Calculations on Zn2Au3Cu (space group Cmmm, #65) with r²SCAN yield a lightness (L*) of 88, a CIE a* of 9, a CIE 1976 b* coordinate of 19 and a chroma in the CIE L*a*b* colour space of 21.
With r²SCAN, we obtain for GaLa2Ge2 (space group C2/m, #12) a lightness (L*) of 75, a CIE a* of -1, a CIE 1976 b* coordinate of 1 and a chroma in the CIE L*a*b* colour space of 1.
With r²SCAN, we obtain for TiTaWRu (space group P4mm) a lightness (L*) of 80, a CIE a* of 1, a CIE 1976 b* coordinate of 3 and a chroma in the CIE L*a*b* colour space of 3.
With r2SCAN+U, we obtain for FeMnSr2O6 (space group Fm-3m, #225) a lightness (L*) of 50, a CIE a* of -5, a CIE 1976 b* coordinate of -11 and a chroma in the CIE L*a*b* colour space of 12.
With r²SCAN, we obtain for Ga2Ni4Sr3 (space group C2/m, #12) a lightness (L*) of 77, a CIE a* of 1, a CIE 1976 b* coordinate of 1 and a chroma in the CIE L*a*b* colour space of 2.
With r²SCAN, we obtain for Zn3Cu (space group Cmcm, #63) a lightness (L*) of 81, a CIE a* of -6, a CIE 1976 b* coordinate of -9 and a chroma in the CIE L*a*b* colour space of 11.
With r²SCAN, we obtain for ZnCu2 (space group I41/amd, #141) a lightness (L*) of 90, a CIE a* of 5, a CIE 1976 b* coordinate of 28 and a chroma in the CIE L*a*b* colour space of 28.
Calculations on Cu4CsSe3 (space group P4/mmm, #123) with r²SCAN yield a lightness (L*) of 53, a CIE a* of -4, a CIE 1976 b* coordinate of 0.00 and a chroma in the CIE L*a*b* colour space of 4.
Calculations on La3SbI3 (space group I4132, #214) with r2SCAN+rVV10 yield a lightness (L*) of 47, a CIE a* of 8, a CIE 1976 b* coordinate of 2 and a chroma in the CIE L*a*b* colour space of 8.
Calculations on Au2Th3Si4 (space group C2/m, #12) with r²SCAN yield a lightness (L*) of 76, a CIE a* of 4, a CIE 1976 b* coordinate of 4 and a chroma in the CIE L*a*b* colour space of 5.
With r²SCAN, we obtain for Sn2K (space group P63/mmc, #194) a lightness (L*) of 85, a CIE a* of 1, a CIE 1976 b* coordinate of 2 and a chroma in the CIE L*a*b* colour space of 2.
With r²SCAN, we obtain for SrRhGe (space group P213) a lightness (L*) of 78, a CIE a* of -1, a CIE 1976 b* coordinate of 1 and a chroma in the CIE L*a*b* colour space of 2.
Calculations on Ti2VNi12Al (space group P-6m2) with r²SCAN yield a lightness (L*) of 85, a CIE a* of 0.00, a CIE 1976 b* coordinate of 1 and a chroma in the CIE L*a*b* colour space of 1.
With r²SCAN, we obtain for Au2Mg3Sr2 (space group C2/m, #12) a lightness (L*) of 87, a CIE a* of -3, a CIE 1976 b* coordinate of 4 and a chroma in the CIE L*a*b* colour space of 5.
Calculations on Mg6ScY2 (space group P6/mmm, #191) with r²SCAN yield a lightness (L*) of 84, a CIE a* of -1, a CIE 1976 b* coordinate of 6 and a chroma in the CIE L*a*b* colour space of 6.
Calculations on RuScP (space group Pnma, #62) with r²SCAN yield a lightness (L*) of 74, a CIE a* of 3, a CIE 1976 b* coordinate of 0.00 and a chroma in the CIE L*a*b* colour space of 3.